DFT results

Q: What does AM05 give for RuCuBi2O6 in R3 (remark: not the ground state; doubtful: this method may have relaxed the cell to another structure than the given one)?
A: The average DOS within approximately ±0.2 eV of the Fermi level is 0.532 states/eV per atom, the spin polarization near the Fermi level is -9.62 % and the maximum site-projected spin moment is 1.230 Bohr magnetons.

Q: What does rVV10 give for Sc2PN in P4/mmm (at 1.5 GPa)?
A: The average DOS within approximately ±0.2 eV of the Fermi level is 0.076 states/eV per atom.